{"formula": "CH₂NH* on the Si-terminated hexagonal MoSi₂(10-11) surface", "xc": "rev-vdW-DF2", "shortest C-Si distance (adsorbate C, surface Si) [angstrom]": 1.93, "shortest N-Si distance (adsorbate N, surface Si) [angstrom]": 1.84, "shortest N-Mo distance (adsorbate N, surface Mo) [angstrom]": 2.28, "adsorbate C–H bond length [angstrom]": 1.10, "adsorbate C–N bond length [angstrom]": 1.50, "adsorbate N–H bond length [angstrom]": 1.02}
{"formula": "cyclo[CH₂CHCHCHCH₂CHCHCH]* on Si-terminated PtSi(011) (lattice axes b < a < c)", "xc": "rev-vdW-DF2", "shortest C-Si distance (adsorbate C, surface Si) [angstrom]": 1.93, "longest C-C bond length in the adsorbate [angstrom]": 1.55}
{"formula": "CH₃CCH/C54-TiSi₂(131) (Si/Ti-terminated, axis convention a < b < c)", "xc": "rev-vdW-DF2", "shortest C-Si distance (adsorbate C, surface Si) [angstrom]": 1.87, "shortest C-Ti distance (adsorbate C, surface Ti) [angstrom]": 2.41, "adsorbate C–H bond length [angstrom]": 1.10, "longest C-C bond length in the adsorbate [angstrom]": 1.51}
{"formula": "CH3C(CH2)NCCH2 adsorbed on Si-terminated NiSi2(111)", "xc": "rev-vdW-DF2", "shortest C-Si distance (adsorbate C, surface Si) [angstrom]": 1.90, "shortest C-Ni distance (adsorbate C, surface Ni) [angstrom]": 2.24, "longest C-C bond length in the adsorbate [angstrom]": 1.53, "longest C-N bond length in the adsorbate [angstrom]": 1.38}
{"formula": "Co/Si-terminated CoSi₂(110) with adsorbed CH₃CCHCCH₂", "xc": "rev-vdW-DF2", "shortest C-Si distance (adsorbate C, surface Si) [angstrom]": 1.83, "shortest C-Co distance (adsorbate C, surface Co) [angstrom]": 2.08, "longest C-C bond length in the adsorbate [angstrom]": 1.51}
{"formula": "CNH adsorbed on the (010) surface of NiSi with mixed Ni/Si termination (lattice parameters b < a < c)", "xc": "rev-vdW-DF2", "shortest C-Si distance (adsorbate C, surface Si) [angstrom]": 1.92, "shortest C-Ni distance (adsorbate C, surface Ni) [angstrom]": 2.29, "shortest N-Ni distance (adsorbate N, surface Ni) [angstrom]": 1.99, "adsorbate C–N bond length [angstrom]": 1.33, "adsorbate N–H bond length [angstrom]": 1.03}
{"formula": "CH₃C(CH)OH on the Ru/Si-terminated CsCl-type RuSi(110) surface", "xc": "rev-vdW-DF2", "shortest C-Si distance (adsorbate C, surface Si) [angstrom]": 1.86, "shortest C-Ru distance (adsorbate C, surface Ru) [angstrom]": 2.24, "shortest H-Ru distance (adsorbate H, surface Ru) [angstrom]": 1.90, "longest C-H bond length in the adsorbate [angstrom]": 1.17, "longest C-C bond length in the adsorbate [angstrom]": 1.50, "adsorbate C–O bond length [angstrom]": 1.35}
{"formula": "CCHCHCHC on the Si-terminated (10-12) surface of TaSi₂", "xc": "rev-vdW-DF2", "shortest C-Si distance (adsorbate C, surface Si) [angstrom]": 1.84, "shortest C-Ta distance (adsorbate C, surface Ta) [angstrom]": 2.19, "longest C-C bond length in the adsorbate [angstrom]": 1.52, "adsorbate C–H bond length [angstrom]": 1.10}